{"compound": "a-InGaZnO (In:Ga:Zn = 2:3:1)", "system": "In atom (bonded to 6 O; to 5 O without the defect; 2.71 Å from the defect) at interstitial H (charge +1; as a hydroxyl; nearest metals Ga at 2.6 Å, Zn at 2.6 Å, In at 2.7 Å, In at 2.7 Å and In at 2.7 Å)", "method": "r2SCAN meta-GGA", "remark": "such values missed their lab check, which had only other elements; a learned potential made the glass; the structure isn't a minimum in HSE06; includes a lasting rearrangement of the glass", "¹¹⁵In quadrupolar coupling constant C_Q [MHz]": -167, "electric field gradient asymmetry parameter": 0.68}
{"compound": "a-InGaZnO (In:Ga:Zn = 3:2:1)", "system": "In atom (bonded to 6 O at 2.07 to 2.29 Å) (the higher in coupling of 2 such), defect-free, melt-quenched sample 5", "method": "LAK on r2SCAN geometries", "remark": "such values missed their lab check, which had only other elements; a learned potential made the glass", "¹¹⁵In quadrupolar coupling constant C_Q [MHz]": -221}
{"compound": "amorphous InGaO_x (In/Ga = 3/1)", "system": "In atom (neighbours O at 2.02, 2.28, 2.31, 2.35 and 2.55 Å; H at 1.72 Å; nearest metal In at 3.27 Å; 1.72 Å from the defect) at an O vacancy holding one H (charge -1; as H on metal; the missing O was bonded to 3 In and 1 Ga; nearest metals Ga at 1.7 Å, In at 1.9 Å, In at 2.4 Å, In at 2.5 Å and In at 3.6 Å)", "method": "r2SCAN meta-GGA", "remark": "such values missed their lab check, which had only other elements; a learned potential made the glass; it may ionize in a larger cell; metals trap two of the electrons, and in HSE06 such forms are almost never as stable as charge +1", "¹¹⁵In quadrupolar coupling constant C_Q [MHz]": -600, "electric field gradient asymmetry parameter": 0.25}
{"compound": "amorphous In-Zn oxide (In:Zn = 5:1)", "system": "In atom (bonded to 5 O; to 6 O without the defect; 2.38 Å from the defect) at an O vacancy (charge +2; the missing O was bonded to 3 In; nearest metals In at 2.3 Å, In at 2.4 Å, In at 2.4 Å, In at 3.2 Å and In at 3.5 Å)", "method": "HSE06 on r2SCAN geometries", "remark": "such values missed their lab check, which had only other elements; a learned potential made the glass", "¹¹⁵In quadrupolar coupling constant C_Q [MHz]": 234}
{"compound": "amorphous InGaO_x (In/Ga = 2/1)", "system": "In atom (bonded to 6 O at 2.13 to 2.38 Å), defect-free, melt-quenched sample 3", "method": "r2SCAN with semicore states", "remark": "such values missed their lab check, which had only other elements; a learned potential made the glass", "¹¹⁵In quadrupolar coupling constant C_Q [MHz]": -91}
{"compound": "a-InGaZnO (In:Ga:Zn = 5:1:3)", "system": "In atom (with a share of the trapped electrons; neighbours O at 2.16, 2.29, 2.31, 2.32 and 2.43 Å; nearest metal In at 2.92 Å; 1.91 Å from the defect) at an O vacancy holding one H (charge -1; as H on metal; the missing O was bonded to 4 In; nearest metals In at 1.8 Å, In at 1.9 Å, In at 2.1 Å, In at 2.8 Å and Ga at 3.7 Å)", "method": "HSE06 on r2SCAN geometries", "remark": "such values missed their lab check, which had only other elements; a learned potential made the glass; it may ionize in a larger cell; metals trap two of the electrons, and in HSE06 such forms are almost never as stable as charge +1", "¹¹⁵In quadrupolar coupling constant C_Q [MHz]": 215, "electric field gradient asymmetry parameter": 0.82}
{"compound": "amorphous InZnO_x (In/Zn = 1/5)", "system": "In atom (bonded to 4 O and 1 H; to 5 O without the defect; 1.91 Å from the defect) at an O vacancy holding one H (charge +1; as H on metal; the missing O was bonded to 1 In and 3 Zn; nearest metals In at 2.0 Å, Zn at 2.1 Å, Zn at 2.3 Å, Zn at 3.1 Å and Zn at 3.2 Å)", "method": "LAK on r2SCAN geometries", "remark": "such values missed their lab check, which had only other elements; a learned potential made the glass", "¹¹⁵In quadrupolar coupling constant C_Q [MHz]": -188}
{"compound": "amorphous In2O3", "system": "In atom (bonded to 5 O; 3.15 Å from the defect) at interstitial H (charge -1; as H on metal; nearest metals In at 2.1 Å, In at 2.2 Å, In at 2.4 Å, In at 2.5 Å and In at 3.2 Å)", "method": "LAK on r2SCAN geometries", "remark": "such values missed their lab check, which had only other elements; a learned potential made the glass; usually not the lowest form at this charge; includes a lasting rearrangement of the glass", "¹¹⁵In quadrupolar coupling constant C_Q [MHz]": 105}
{"compound": "amorphous InZnO_x (In/Zn = 2/1)", "system": "In atom (bonded to 6 O; 3.01 Å from the defect) at an O vacancy with one H 3.1 Å away (charge -1; as H on metal; the missing O was bonded to 3 In; the metals nearest to the vacant site are In at 1.5 Å, In at 2.1 Å, In at 2.4 Å, Zn at 2.4 Å and In at 3.6 Å)", "method": "r2SCAN meta-GGA", "remark": "such values missed their lab check, which had only other elements; a learned potential made the glass; it may ionize in a larger cell; metals trap two of the electrons, and in HSE06 such forms are almost never as stable as charge +1; includes a lasting rearrangement of the glass", "¹¹⁵In quadrupolar coupling constant C_Q [MHz]": 131, "electric field gradient asymmetry parameter": 0.65}
{"compound": "amorphous InZnO_x (In/Zn = 1/2)", "system": "In atom (bonded to 6 O at 2.13 to 2.23 Å), defect-free, melt-quenched sample 7", "method": "r2SCAN with semicore states", "remark": "such values missed their lab check, which had only other elements; a learned potential made the glass", "¹¹⁵In quadrupolar coupling constant C_Q [MHz]": 82}
{"compound": "amorphous In-Ga-Zn oxide (In:Ga:Zn = 4:1:1)", "system": "In atom (bonded to 4 O and 1 H; to 5 O without the defect; 2.14 Å from the defect) at an O vacancy holding two H (charge +2; as one H on metal and a hydroxyl; the missing O was bonded to 3 In; nearest metals In at 2.1 Å, In at 2.1 Å, In at 2.2 Å, In at 3.0 Å and In at 3.5 Å)", "method": "HSE06 on r2SCAN geometries", "remark": "such values missed their lab check, which had only other elements; a learned potential made the glass; the structure isn't a minimum in HSE06", "¹¹⁵In quadrupolar coupling constant C_Q [MHz]": 428}
{"compound": "a-InGaZnO (In:Ga:Zn = 1:4:1)", "system": "In atom (bonded to 5 O; 2.76 Å from the defect) at interstitial H (charge -1; as a hydroxyl; nearest metals In at 2.4 Å, Ga at 2.5 Å, Ga at 2.7 Å, In at 2.8 Å and In at 2.8 Å)", "method": "HSE06 on r2SCAN geometries", "remark": "such values missed their lab check, which had only other elements; a learned potential made the glass; metals trap two of the electrons, and in HSE06 such forms are almost never as stable as charge +1; includes a lasting rearrangement of the glass", "¹¹⁵In quadrupolar coupling constant C_Q [MHz]": -190}
{"compound": "amorphous InGaO_x (In/Ga = 1/2)", "system": "In atom (bonded to 5 O and 1 H; to 6 O without the defect; 2.01 Å from the defect) at an O vacancy holding one H (charge +1; as H on metal; the missing O was bonded to 1 In and 2 Ga; nearest metals Ga at 1.9 Å, In at 2.3 Å, Ga at 2.5 Å, Ga at 2.8 Å and Ga at 3.5 Å)", "method": "LAK on r2SCAN geometries", "remark": "such values missed their lab check, which had only other elements; a learned potential made the glass", "¹¹⁵In quadrupolar coupling constant C_Q [MHz]": -180}
{"compound": "amorphous In-Ga-Zn oxide (In:Ga:Zn = 2:1:3)", "system": "In atom (bonded to 6 O; 2.49 Å from the defect) at interstitial H (charge +1; as a hydroxyl; nearest metals Ga at 2.4 Å, In at 2.5 Å, Zn at 2.6 Å, Zn at 2.7 Å and In at 3.2 Å)", "method": "r2SCAN meta-GGA", "remark": "such values missed their lab check, which had only other elements; a learned potential made the glass; includes a lasting rearrangement of the glass", "¹¹⁵In quadrupolar coupling constant C_Q [MHz]": 174, "electric field gradient asymmetry parameter": 0.84}
{"compound": "a-InGaZnO (In:Ga:Zn = 10:1:1)", "system": "In atom (bonded to 5 O at 2.07 to 2.28 Å), defect-free, melt-quenched sample 5", "method": "LAK on r2SCAN geometries", "remark": "such values missed their lab check, which had only other elements; a learned potential made the glass", "¹¹⁵In quadrupolar coupling constant C_Q [MHz]": 263}
{"compound": "amorphous InGaO_x (In/Ga = 1/5)", "system": "In atom (with a share of the trapped electrons; neighbours O at 2.11, 2.19, 2.24 and 2.30 Å; nearest metal Ga at 2.62 Å; 3.51 Å from the defect) at an O vacancy holding one H (charge -1; as H on metal; the missing O was bonded to 3 Ga; nearest metals Ga at 1.9 Å, Ga at 2.1 Å, Ga at 2.2 Å, Ga at 3.2 Å and Ga at 3.3 Å)", "method": "HSE06 on r2SCAN geometries", "remark": "such values missed their lab check, which had only other elements; a learned potential made the glass; metals trap two of the electrons, and in HSE06 such forms are almost never as stable as charge +1", "¹¹⁵In quadrupolar coupling constant C_Q [MHz]": 362, "electric field gradient asymmetry parameter": 0.36}